copper cadmium aluminum telluride CuCdAlTe$_{3}$ [Cm], (010) surface plane by r2SCAN+rVV10 → surface energy per unit area 0.45 J/m2